tetragonal (P42/nmc) HfO2 with La on 6.25% of the cation sites and compensating vacancies on 1.56% of the O sites, clamped to the polar phase's (001) plane at 0% biaxial strain, in its own lowest orientation, one quasi-random Hf30La2O63 cell / HSE06 on r2SCAN+rVV10 geometries (remark: not checked against measurements; the tetragonal cell is distorted, and is tetragonal only on average) / calculated band gap (counting any defect levels) 5.82 eV